Computed values

According to r2SCAN meta-GGA, NbCu2 [No. 227] has a magnetic moment per atom of 0.44 μB per atom.

At the HSE06 hybrid DFT level, Eu2H3F [No. 164] shows a magnetic moment per atom of 2.33 μB per atom.

According to DFT (PBEsol), IrCo4Ni2 [R3m] (-3% biaxial strain in the (0001) plane) has a magnetic moment per atom of 1.10 μB per atom.

According to BEEF-vdW, cubic Laves phase EuRh2 ((001) in-plane biaxial strain of -3.6%) has a magnetic moment per atom of 2.13 μB per atom.

At the r2SCAN meta-GGA level, Fe13Ge3 [No. 221] shows a magnetic moment per atom of 1.94 μB per atom.

At the HSE06 hybrid DFT level, Fe2Co2Cu5Au3 [No. 8] shows a magnetic moment per atom of 0.87 μB per atom.

At the vdW-DF-cx level, CoPt2Ni8 [No. 12] ((010) in-plane biaxial strain of +1%) shows a magnetic moment per atom of 0.66 μB per atom.

According to WC, TaNb2Co8Al [R3m] (spins alternating (11-20) planes) (remark: doubtful) has a magnetic moment per atom of 0.00 μB per atom.